InGaZnO$_{4}$ in a low-density amorphous state at 5.24 g/cm³, O atom (neighbours Ga at 1.79 Å (which has 4 O), Ga at 1.79 Å (4 O); 2.98 Å from the defect) at an O vacancy (charge +2; the missing O was bonded to 2 In and 2 Zn; nearest metals Zn at 2.3 Å, Zn at 3.1 Å, In at 3.1 Å and In at 3.2 Å) | HSE06 on r2SCAN geometries (remark: such values missed their lab check; a learned potential made the glass) | ¹⁷O quadrupole coupling C_Q (eQV_zz/h): -5.39 MHz | EFG asymmetry parameter η: 0.58